## 4H-SiC (P63mc), Cl on C's site next to P on Si's site, 4H polytype, charge +2, Cs symmetry
r2SCAN results
average distance between the defect P atom and 3 neighboring C atoms: 1.806 angstrom
net μ$_{spin}$: 0 μB